Computed values

Formula & System & Method & Remark & Gibbs energy of the reactant complex relative to the separated reactants (25 °C) [kJ/mol] & Gibbs energy of the first transition state relative to the separated reactants (Si-O forms, 25 °C) [kJ/mol] & Gibbs energy of the intermediate relative to the separated reactants (adduct, 25 °C) [kJ/mol] & Gibbs energy of the second transition state relative to the separated reactants (Si-O breaks, 25 °C) [kJ/mol] & Gibbs energy of the product complex relative to the separated reactants (25 °C) [kJ/mol] \\
\hline
the aqueous cleavage of the Si-O bond of Si(CH3)(OH)2-OSiH3 (a cluster model of a low-k organosilicate) by OH⁻ & no further explicit waters, etchant at 1 mol/L, associative path & ωB97M-V/SMD//B3LYP-D4 & this method missed its lab check; with so few waters the separated reactants lie too high, so the etchant seems too reactive & -47.0 & 9.4 & -20.0 & -10.1 & -44.2 \\